## orthorhombic Rb₃Au₇ (space group Cmmm)
the Boltzmann equation for a metal (r2SCAN, scaled by Ziman's formula, with PBEsol's spin-orbit correction) results
phonon contribution to the resistivity at 77 K from Ziman's formula with the r2SCAN functional and any spin-orbit coupling (SOC) correction: 9.55 μΩ-cm

## orthorhombic Ca₅Al (space group Pnma)
r2SCAN meta-GGA results
ρ_calc: 1.64 g cm⁻³
formation energy ΔE_cp relative to the most competing phases: 39 meV per atom
cohesive energy: 2.41 eV per atom
DOS at the Fermi level: 0.66 per eV per atom

## thiospinel ZnCr₂S₄
r2SCAN meta-GGA results
ρ_calc: 3.95 g cm⁻³
formation energy ΔE_cp relative to the most competing phases: -46 meV per atom
cohesive energy: 3.97 eV per atom
lab value: density = 4.045 g/cm³ (kalininite, spinel, natural mineral with minor Cu, V and Sb, calculated from X-ray cell)

## tetragonal Sc₂CoIn (space group P4/mmm), wavelength: 633, thickness: 10
PBEsol, for the best-conducting or the mean polarisation results
remark: above a zero of ε1 at 1.51 eV that is too damped to count
energy of the first plasmon for the polarisation of highest conductivity or averaged over polarisations: 12.58 eV

## cubic ordered W₀.₂₅Mo₀.₇₅ (space group Pm-3n)
r2SCAN, quasi-harmonic to first order results
average linear CTE at 300 K (r2SCAN): 4.8 ppm/K
average linear thermal expansion coefficient from 300 to 1000 K calculated with r2SCAN: 5.0 ppm/K
average Grüneisen parameter at 300 K (r2SCAN): 1.62
r2SCAN thermal pressure coefficient at 300 K: 3.99 MPa/K

## monoclinic Ca₃MoO₆ (space group P2₁/c)
r2SCAN+rVV10 results
dominant Raman peak position (shifts > 50 cm⁻¹): 786 1/cm
Raman scattering efficiency of the strongest peak above 50 cm⁻¹: 489.4 10⁻⁹ per cm and steradian
total Raman dS/dΩ (non-LO modes with ω > 50 cm⁻¹): 1068.7 10⁻⁹ per cm and steradian
area fraction of the strongest peak in the Raman spectrum: 46 %
maximum zone-center phonon frequency without the nonanalytic correction: 786 1/cm

## ThPd4 (space group P4/m)
r2SCAN meta-GGA results
ρ_calc: 12.34 g cm⁻³
formation energy ΔE_cp relative to the most competing phases: 8 meV per atom
cohesive energy: 5.27 eV per atom
DOS at the Fermi level: 0.25 per eV per atom

## AcAu3 (space group P63/mmc)
r2SCAN meta-GGA results
E_form: -0.8 eV per atom